Simulation summary

Compound  Symmetry  Case  Theory  Remark  Orbital MR (B ⊥ I, Bλ = 100 T nm, three-axis average) [%]  Orbital MR (B ⊥ I, Bλ = 1000 T nm, three-axis average) [%]  Three-axis-averaged longitudinal orbital magnetoresistance at Bλ = 100 T·nm [%]  Three-axis-averaged longitudinal orbital magnetoresistance at Bλ = 1000 T·nm [%]
Li2Si  #166  DFT-r2SCAN optimised crystal structure  r2SCAN + Boltzmann transport with a constant mean free path  not checked against measurements  0.24  18  0.18  12